- bare Ru(0001) versus 4H-SiC(0001), with one H on each top Si atom, initial uptake of (1-ethyl-1,4-cyclohexadiene)(ethylbenzene)ruthenium with no inhibitor, precursor at 10 Pa: transition-state theory on r2SCAN+rVV10 (no better than guessing on published processes) (remark: this method missed its lab check on sticking probabilities; first steps on ideal surfaces, not a film's selectivity; this approach missed its lab check on selectivity; uptake on H-terminated SiC may be too low; uptake on Ru(0001) may be too high) log10 relative uptake rate of Ru(0001) with respect to the H-terminated surface of SiC at 150 °C 17.6, log10 relative uptake rate of Ru(0001) with respect to the H-terminated surface of SiC at 250 °C 15.0, log10 relative uptake rate of Ru(0001) with respect to the H-terminated surface of SiC at 350 °C 13.3